Calculated properties

BEEF-vdW on rev-vdW-DF2 geometries run on clean Ag(111), ordered monolayer of the alkyne C10H18 (R-C≡CH → RCC* + ½ H2, R = octyl), coverage 4.63 molecules nm⁻², 1 per surface cell (remark: this kind of calculation missed its lab check; such changes were mostly too negative) finished: work function shift relative to the uncoated surface = -1.41 eV
BEEF-vdW on rev-vdW-DF2 geometries run on clean Ni(111), ordered monolayer of the alkyne C14H26 (R-C≡CH → RCC* + ½ H2, R = dodecyl), coverage 4.81 molecules nm⁻², 1 per surface cell (remark: this kind of calculation missed its lab check; such changes were mostly too negative) finished: work function shift relative to the uncoated surface = -1.30 eV
optB88-vdW on rev-vdW-DF2 geometries run on pristine m-WO3(001), ordered monolayer of the phosphonic acid C7H9O3P (R-PO(OH)2 → RPO3H* + H*, R = benzyl, H* on a surface anion), coverage 1.84 molecules nm⁻², 1 per surface cell (remark: this kind of calculation missed its lab check; such changes were mostly too negative; protons moved, so the layer isn't quite the equation's product) finished: coating-induced work function change Δφ from the vacuum level shift under flat-band conditions = -1.34 eV
BEEF-vdW on rev-vdW-DF2 geometries run on clean Pd(111), ordered monolayer of the amine C12H27N (R-NH2 → RNH2*, R = dodecyl), coverage 3.81 molecules nm⁻², 1 per surface cell (remark: this kind of calculation missed its lab check; r2SCAN+rVV10's magnetism here may be an artefact; such changes were mostly too negative) finished: work function shift relative to the uncoated surface = -2.65 eV
BEEF-vdW on rev-vdW-DF2 geometries run on clean Au(111), ordered monolayer of C6H6O (R-OH → RO* + ½ H2, R = phenyl), coverage 3.43 molecules nm⁻², 1 per surface cell (remark: this kind of calculation missed its lab check; such changes were mostly too negative; without the herringbone reconstruction) finished: work function shift relative to the uncoated surface = -0.28 eV
optB88-vdW on rev-vdW-DF2 geometries run on clean Ir(111), ordered monolayer of the thiol C11H22S (R-SH → RS* + ½ H2, R = undec-10-enyl), coverage 4.49 molecules nm⁻², 2 per surface cell (remark: this kind of calculation missed its lab check; such changes were mostly too negative; noisy by about 0.05 eV) finished: work function shift relative to the uncoated surface = -1.75 eV
optB88-vdW on rev-vdW-DF2 geometries run on adsorbate-free AlN(10-10), ordered monolayer of the phosphonic acid C11H25O3P (R-PO(OH)2 → RPO3H* + H*, R = undecyl, H* on a surface anion), coverage 4.32 molecules nm⁻², 2 per surface cell (remark: this kind of calculation missed its lab check; such changes were mostly too negative; protons moved, so the layer isn't quite the equation's product; the molecules pull a cation off the surface, and may etch it) finished: coating-induced work function change Δφ from the vacuum level shift under flat-band conditions = -0.70 eV
BEEF-vdW on rev-vdW-DF2 geometries run on bare CoSi2(111), ending in a Si-Co-Si trilayer, ordered monolayer of the carboxylic acid C19H38O2 (R-COOH → RCOO* + ½ H2, R = octadecyl), coverage 4.1 molecules nm⁻², 2 per surface cell (remark: this kind of calculation missed its lab check; such changes were mostly too negative) finished: work function shift relative to the uncoated surface = -2.46 eV
rev-vdW-DF2 run on clean Ta(110), ordered monolayer of the carboxylic acid C7H5F9O2 (R-COOH → RCOO* + ½ H2, R = 1H,1H,2H,2H-perfluorohexyl), coverage 2.61 molecules nm⁻², 1 per surface cell (remark: this kind of calculation missed its lab check; such changes were mostly too negative; a carboxylate has bent over, and binds through its carbon too) finished: work function shift relative to the uncoated surface = -0.50 eV
optB88-vdW on rev-vdW-DF2 geometries run on adsorbate-free ZrN(100), ordered monolayer of the thiol C12H26S (R-SH → RS* + ½ H2, R = dodecyl), coverage 3.82 molecules nm⁻², 2 per surface cell (remark: this kind of calculation missed its lab check; such changes were mostly too negative; noisy by about 0.05 eV) finished: work function shift relative to the uncoated surface = 0.99 eV
rev-vdW-DF2 run on clean Al(111), ordered monolayer of the carboxylic acid C13H26O2 (R-COOH → RCOO* + ½ H2, R = dodecyl), coverage 4.84 molecules nm⁻², 1 per surface cell (remark: this kind of calculation missed its lab check; such changes were mostly too negative; a thicker slab binds a little more weakly) finished: work function shift relative to the uncoated surface = -1.75 eV
r2SCAN+rVV10 on rev-vdW-DF2 geometries run on pristine (110) surface of rutile SnO2, ordered monolayer of the phosphonic acid C7H9O3P (R-PO(OH)2 → RPO3H* + H*, R = benzyl, H* on a surface anion), coverage 3.11 molecules nm⁻², 2 per surface cell (remark: this kind of calculation missed its lab check; sensitive to the slab's thickness; such changes were mostly too negative; a proton has passed between the heads, so the equation gives their average form) finished: coating-induced work function change Δφ from the vacuum level shift under flat-band conditions = -1.58 eV
BEEF-vdW on rev-vdW-DF2 geometries run on bare WC(0001), ending in W, ordered monolayer of the amine C8H19N (R-NH2 → RNH2*, R = octyl), coverage 3.9 molecules nm⁻², 2 per surface cell (remark: this kind of calculation missed its lab check; such changes were mostly too negative) finished: work function shift relative to the uncoated surface = -2.50 eV
r2SCAN+rVV10 on rev-vdW-DF2 geometries run on Al2O3(1-102) (α phase, clean surface), ordered monolayer of the carboxylic acid C5H10O2 (R-COOH → RCOO* + H*, R = butyl, H* on a surface anion), coverage 4.11 molecules nm⁻², 1 per surface cell (remark: this kind of calculation missed its lab check; such changes were mostly too negative) finished: coating-induced work function change Δφ from the vacuum level shift under flat-band conditions = -1.46 eV
optB88-vdW on rev-vdW-DF2 geometries run on adsorbate-free RuO2(110), ordered monolayer of the phosphonic acid C8H19O3P (R-PO(OH)2 → RPO3H* + H*, R = octyl, H* on a surface anion), coverage 5.1 molecules nm⁻², 2 per surface cell (remark: this kind of calculation missed its lab check; r2SCAN+rVV10's magnetism here may be an artefact; such changes were mostly too negative; noisy by about 0.05 eV; not every molecule is bonded to the surface; protons moved, so the layer isn't quite the equation's product; without spin, though the layer may be magnetic) finished: work function shift relative to the uncoated surface = -0.68 eV
r2SCAN+rVV10 on rev-vdW-DF2 geometries run on bare RuAl(110), ordered monolayer of the phosphonic acid C2H7O3P (R-PO(OH)2 → RPO3H* + ½ H2, R = ethyl), 3.19 molecules per nm², 2 per cell (remark: this kind of calculation missed its lab check; r2SCAN+rVV10's magnetism here may be an artefact; such changes were mostly too negative) finished: work function shift relative to the uncoated surface = -1.52 eV